HSE06 ΔSCF on r2SCAN+rVV10 geometries run on InGaZnO4 (amorphous, 6.9 surface OH per nm²), surface Ga atom (bonded to 4 O, and to N of the adsorbate; 0.8 Å below the adsorbate-free surface's top heavy atom) beside intact adsorbed Ti(NMe2)4, surface coverage 0.86 nm⁻² (remark: its lab check passed, but had no case like this; one small patch, and a learned potential made the glass; the surface is metastable, as it has a lower form) finished: binding energy offset of the gallium 2p3/2 photoemission peak from the substrate's own peak = -0.03 eV